Simulation summary

Compound; Case; Functional; Remark; Result
N on O's site in amorphous In-Ga oxide (In:Ga = 1:5); Fermi level at the conduction band minimum, against ½N2 and ½O2; hybrid DFT (HSE06); "a learned potential made the glass; not checked against measurements, and a related check on crystals missed; a single hole may be bound too weakly"; standard deviation over sites of the formation energy (charge 0) 0.22 eV
hydrogen interstitial (H_i) in amorphous In-Mg oxide with In:Mg = 5:1; Fermi energy at EC, chemical potential set by ½H2; hybrid DFT (HSE06); "a learned potential made the glass; not checked against measurements; some of its traps are shallow in r2SCAN, and may ionise in a larger cell"; standard deviation over sites of the formation energy (charge -1) 0.37 eV
a-SnO2 with interstitial H; Fermi energy at EC, chemical potential set by ½H2; DD-PBE0; "a learned potential made the glass; not checked against measurements; some of its traps are shallow in r2SCAN, and may ionise in a larger cell"; standard deviation over sites of the formation energy (charge -1) 0.44 eV
fluorine interstitial (F_i) in amorphous In-Zn oxide with In:Zn = 1:1; Fermi energy at EC, chemical potential set by ½F2; HSE06 (relaxed in HSE06); "a learned potential made the glass; not checked against measurements"; standard deviation over sites of the formation energy (charge -1) 0.33 eV
interstitial O in amorphous In-Ga-Zn oxide (In:Ga:Zn = 3:2:1); Fermi level at the conduction band minimum, against ½O2; DFT (r2SCAN); "a learned potential made the glass; not checked against measurements, and a related check on crystals missed"; standard deviation over sites of the formation energy (charge -2) 0.28 eV
hydrogen interstitial (H_i) in amorphous In-W oxide with In:W = 5:1; Fermi energy at EC, chemical potential set by ½H2; hybrid DFT (HSE06); "a learned potential made the glass; not checked against measurements; single trapped electrons weren't searched, and may be lower in hybrids"; "standard deviation over sites of the formation energy (charge +1) 0.24 eV; standard deviation over sites of the formation energy (charge -1) 0.30 eV; standard deviation over sites of the formation energy (charge -1, counting only the hydride at -1) 0.29 eV"
interstitial H in amorphous In-Sn oxide (In:Sn = 5:1); Fermi level at the conduction band minimum, against ½H2; DD-PBE0; "a learned potential made the glass; not checked against measurements"; "standard deviation over sites of the formation energy (charge +1) 0.22 eV; standard deviation over sites of the formation energy (charge -1, counting only the hydride at -1) 0.42 eV"
an O vacancy in amorphous In-Ga-Sn oxide (In:Ga:Sn = 4:1:1); Fermi level at the conduction band minimum, against ½O2; HISS; "a learned potential made the glass; not checked against measurements"; standard deviation over sites of the formation energy (charge +2) 0.81 eV
chlorine interstitial (Cl_i) in amorphous Ga-Zn oxide with Ga:Zn = 1:2; Fermi energy at EC, chemical potential set by ½Cl2; HISS; "a learned potential made the glass; not checked against measurements"; standard deviation over sites of the formation energy (charge -1) 0.34 eV
amorphous indium hafnium zinc oxide (In:Hf:Zn = 3:1:2 in atomic ratio) with interstitial hydrogen; Fermi energy at EC, chemical potential set by ½H2; DD-PBE0; "a learned potential made the glass; not checked against measurements; some of its traps are shallow in r2SCAN, and may ionise in a larger cell"; standard deviation over sites of the formation energy (charge -1) 0.37 eV
oxygen vacancy (V_O) in amorphous indium antimony oxide with In:Sb = 5:1; Fermi energy at EC, chemical potential set by ½O2; HISS; "a learned potential made the glass; not checked against measurements"; standard deviation over sites of the formation energy (charge +2) 0.70 eV
O vacancy with one H inside, in amorphous SnZnO (cation ratio Sn:Zn = 1:1); Fermi level at the conduction-band minimum, relative to ½O2 and ½H2; hybrid DFT (HSE06); "a learned potential made the glass; not checked against measurements"; standard deviation over sites of the formation energy (charge +1) 0.53 eV
interstitial O in amorphous Ga-Zn oxide (Ga:Zn = 5:1); Fermi level at the conduction band minimum, against ½O2; DD-PBE0; "a learned potential made the glass; not checked against measurements, and a related check on crystals missed"; "standard deviation over sites of the formation energy (charge 0) 0.25 eV; standard deviation over sites of the formation energy (charge -2) 0.39 eV"
an O vacancy holding one H in amorphous In-W oxide (In:W = 14:1); Fermi level at the conduction band minimum, against ½O2 and ½H2; HISS; "a learned potential made the glass; not checked against measurements; single trapped electrons weren't searched, and may be lower in hybrids; some of its traps are shallow in r2SCAN, and may ionise in a larger cell; at some sites another trap is over 1 eV lower"; standard deviation over sites of the formation energy (charge -1) 0.69 eV